Calculated properties

Q: What does DFT-r2SCAN give for a neutral Au vacancy in V2Co2Au in P4/mbm (30-atom cell)?
A: The average outward displacement of the defect's nearest neighbors is -0.041 Å and the greatest distance moved by any host atom is 0.149 Å.

Task: estimate the DFT-HSE06 result for V(S) (q = 0) (site 1 of 3) in BeLa3CrS7 in P6_3 (24-atom supercell, elemental reference states) (remark: not the ground state; doubtful: it includes the strain energy of another functional's geometry).
Answer: energy of formation 3.1 eV

Task: estimate the DFT-PBEsol result for Ni3PtCu12 in Im-3m.
Answer: cell volume per atom 11 Å^3/atom

Q: What does DFT-r2SCAN give for Mn4Fe2PtNi3 in P4mm (remark: doubtful: it relaxed to a cell whose proportions differ from the given one's by over 8%)?
A: The elastic tensor component C13 is 133.7 GPa, the elastic tensor component C33 is 160.2 GPa, the elastic tensor component C44 is 134.7 GPa, the maximum atom-resolved spin moment is 3.726 Bohr magnetons and the Voigt-Reuss-Hill Poisson ratio ν_VRH is 0.288.